Crystal & Case & Method & Remark & Segregation energy at the most favorable segregation site, referenced to the lowest-energy bulk Ir site (negative means segregation is favorable) [eV] \\
\hline
Zn-decorated Σ5(001) twist GB in fcc-Ir & solute coverage 1.35 atoms/nm² & RPBE & the same calculation in r2SCAN missed its lab check & -0.37 \\